Within r2SCAN, AgGePS in #160 is found to have an average volume per atom of 21 Å3/atom.